Simulation summary

According to r2SCAN+U, MgO5V2 [Cmcm] has a mean local plus induced spin moment per V atom of 1 Bohr magnetons.